DFT results

Within hybrid DFT (HSE06), Mo on Si's site in 3C-SiC [F-43m] (3C polytype, charge +1, spin 1/2, about D2d symmetry, nucleus: Si with 4 C at 1.88 to 1.89 Å, 6.18 Å from the atom with the most spin, mean of 8 alike) (remark: the isotropic part lacks core polarization) is found to have an isotropic part of the ²⁹Si hyperfine tensor of -1.60 MHz and an axial component b of the ²⁹Si hyperfine tensor (A∥ = a + 2b) of -0.13 MHz.